First-principles data

Crystal; Space group; Case; Method; Remark; Result
LiScCoH5; P4/nmm; -3% biaxial strain in the (001) plane; PBE; doubtful; lowest zone-centre optic mode frequency (negative when imaginary) 170.7 cm^-1
SnGeSi4; P3m1; +0.75% uniaxial strain along [1-100]; GFN1-xTB (tight binding); -; lowest zone-centre optic mode frequency (negative when imaginary) 42.27 cm^-1
KMgBi; P4/nmm; -; AM05; -; lowest zone-centre optic mode frequency (negative when imaginary) 52.89 cm^-1
Al3PAsSb; Cm; -; PET-OMat-S (machine-learned potential); -; lowest zone-centre optic mode frequency (negative when imaginary) 45.36 cm^-1
PbGeBr4; C2/m; -; PBE; -; lowest zone-centre optic mode frequency (negative when imaginary) -91.60 cm^-1
AlTa5C6; P-3m1; -; PET-OMat-S (machine-learned potential); -; lowest zone-centre optic mode frequency (negative when imaginary) 60.04 cm^-1
InGa4BN6; Cm; -; GFN1-xTB (tight binding); -; lowest zone-centre optic mode frequency (negative when imaginary) -390.9 cm^-1
GaBP2; P-4m2; -; PBEsol; -; lowest zone-centre optic mode frequency (negative when imaginary) 162.5 cm^-1
InLiMn2O4; Pmm2; -; SevenNet-0 (machine-learned potential); -; lowest zone-centre optic mode frequency (negative when imaginary) 73.44 cm^-1
wurtzite HgS; -; -3.6% uniaxial strain along [11-20], other dimensions held; BLYP; -; lowest zone-centre optic mode frequency (negative when imaginary) 16.90 cm^-1
Sb2CO5; Imm2; -; SevenNet-0+D3(BJ) (machine-learned potential); -; lowest zone-centre optic mode frequency (negative when imaginary) -238.4 cm^-1
CHf2O6; C222; -; PBEsol; -; "lowest zone-centre optic mode frequency (negative when imaginary) -46.21 cm^-1; direction-averaged optical dielectric constant 2.908; mean long-wavelength refractive index 1.705"
RuFeCoSi; F-43m; -; MACE-MPA-0 (machine-learned potential); -; lowest zone-centre optic mode frequency (negative when imaginary) 210.3 cm^-1
RhPtAl2; P4/mmm; -2.25% biaxial strain in the (001) plane; PBE; -; lowest zone-centre optic mode frequency (negative when imaginary) 87.79 cm^-1
SnZnTe2; P4/mmm; -; PBE; -; lowest zone-centre optic mode frequency (negative when imaginary) -63.86 cm^-1
fluorite-type CoSi2; -; -2% biaxial strain in the (001) plane; GFN1-xTB (tight binding); -; lowest zone-centre optic mode frequency (negative when imaginary) 281.2 cm^-1
Sc3AlN4; P4/mmm; -; PBEsol; -; lowest zone-centre optic mode frequency (negative when imaginary) 79.24 cm^-1
ScBiO2Se; I4mm; -; PBE; -; "lowest zone-centre optic mode frequency (negative when imaginary) 23.73 cm^-1; direction-averaged optical dielectric constant 10.57; mean long-wavelength refractive index 3.252"
w-BN; P63mc; -1% biaxial strain in the (10-10) plane; PBE; -; lowest zone-centre optic mode frequency (negative when imaginary) 471.1 cm^-1
ZrSSe; P3m1; +2.4% uniaxial strain along [11-20], other dimensions held; optB88-vdW; -; lowest zone-centre optic mode frequency (negative when imaginary) 104.9 cm^-1
VCo2NiSi2; Pmc21; -; SevenNet-0 (machine-learned potential); -; lowest zone-centre optic mode frequency (negative when imaginary) 93.71 cm^-1
TlAuBi2; P4/mmm; -; SevenNet-0 (machine-learned potential); doubtful: it relaxed to a cell whose proportions differ from the given one's by over 8%; lowest zone-centre optic mode frequency (negative when imaginary) -52.76 cm^-1
LiCdBi; F-43m; -; r²SCAN; -; lowest zone-centre optic mode frequency (negative when imaginary) 109.8 cm^-1
CsRbCl2; P-3m1; -; PBE; -; lowest zone-centre optic mode frequency (negative when imaginary) 42.58 cm^-1
Mg3BiPAs2; P-6m2; at 1 GPa; PET-OMAD-S+D3(BJ) (machine-learned potential); -; lowest zone-centre optic mode frequency (negative when imaginary) -32.82 cm^-1
MoAl3; I4/mmm; -; LDA; -; lowest zone-centre optic mode frequency (negative when imaginary) 198.8 cm^-1
NbVN2; Pmm2; -; r²SCAN; -; lowest zone-centre optic mode frequency (negative when imaginary) 262.0 cm^-1
NaZnP; P4/nmm; +1.5% uniaxial strain along [001]; PBEsol; -; lowest zone-centre optic mode frequency (negative when imaginary) 109.9 cm^-1
rutile ZnF2; -; -; PET-OMAD-S (machine-learned potential); -; lowest zone-centre optic mode frequency (negative when imaginary) -41.86 cm^-1
SrFe2ZrO6; R32; -; PET-OMat-S (machine-learned potential); -; lowest zone-centre optic mode frequency (negative when imaginary) -231.8 cm^-1
MgZn2O3; P3m1; -; PET-MAD-S 1.6 (machine-learned potential); -; lowest zone-centre optic mode frequency (negative when imaginary) 81.79 cm^-1
Ag2CeAs2; P-3m1; -1.5% biaxial strain in the (10-10) plane; PET-OMat-S+D3(BJ) (machine-learned potential); -; lowest zone-centre optic mode frequency (negative when imaginary) 79.79 cm^-1